Computed values

Compound & Case & Functional & Remark & log10(equilibrium coverage) of the molecularly adsorbed species at 250 °C, as a fraction of sites and with reactions neglected \\
\hline
amorphous SiO$_2$ with 4.1 OH/nm² & Mo(CO)6 adsorbed on a full inhibitor layer of butylphosphonic acid (bound by BuPO3H2 + OH* → PC4H10O3* + H2O; 3.4 per nm²), 1.45 nm² slab cell, gas phase at 10 Pa & transition-state theory on HSE06-D3(BJ)//r2SCAN+rVV10 & not checked against measurements; one patch of a glass that a learned potential made; the slab has a lower form; with estimated vibrations & -6.5 \\
amorphous Si3N4 with 4.3 NH2 and 4.3 NH per nm² & tetrakis(dimethylamido)titanium adsorbed on a full inhibitor layer of acetylacetone (enol) (bound by Hacac + NH2* → C5H7O2* + NH3; 3.4 per nm²), less one molecule per cell,, 1.16 nm² cell, gas at 10 Pa & transition-state theory on r2SCAN+rVV10 & not checked against measurements; one patch of a glass that a learned potential made; the slab has a lower form; with estimated vibrations & -10.7 \\